First-principles data

KHBr₂ (P6₃/mmc)
functional: MACE-MPA-0+D3(BJ) (machine-learned potential)
formation energy: -1.23 eV atom⁻¹

LaAg3Zn2 (P63/mmc)
functional: DFT (r2SCAN)
formation energy: -0.21 eV atom⁻¹

HfS (I4₁md)
functional: DFT (LDA)
remark: doubtful: it includes the strain energy of another functional's geometry
formation energy: -1.82 eV atom⁻¹

MoCo₅Pt₆ (Immm)
functional: DFT-PBEsol
formation energy: -0.12 eV atom⁻¹

VMoNi₁₄ (Imm2)
functional: WC
remark: doubtful: it includes the strain energy of another functional's geometry
formation energy: -0.06 eV atom⁻¹

Hf₅ScRu₄Ga₂ (I4/mmm)
functional: DFT-PBEsol
formation energy: -0.62 eV atom⁻¹

Ga₈N (I4/mmm)
functional: SevenNet-0 (machine-learned potential)
formation energy: 0.11 eV atom⁻¹

La₃Pd₂CuIn₃ (P-62m)
functional: PET-OMAD-S (machine-learned potential)
formation energy: -0.71 eV atom⁻¹

ErMnO3 (Pnma)
functional: DFT-PBEsol
formation energy: -2.63 eV atom⁻¹

Sr₂Pd₃P₃ (Immm)
functional: hybrid DFT (HSE06)
formation energy: -1.05 eV atom⁻¹

Zr5NbBC4 (C2/m)
functional: DFT-PBEsol
formation energy: -0.78 eV atom⁻¹

CaMgAu₄In₂ (R-3m)
functional: DFT (r2SCAN)
formation energy: -0.53 eV atom⁻¹

CaLaPTe (R3m)
functional: DFT (LDA)
remark: doubtful: it includes the strain energy of another functional's geometry
formation energy: -1.58 eV atom⁻¹

NiSn₃ (P6₃/m)
functional: DFT (LDA)
formation energy: 0.05 eV atom⁻¹

RbSn₂Cl₅ (I4/mcm)
functional: DFT-PBEsol
formation energy: -1.33 eV atom⁻¹

ScZrInGa (P4mm)
functional: DFT (r2SCAN)
formation energy: -0.55 eV atom⁻¹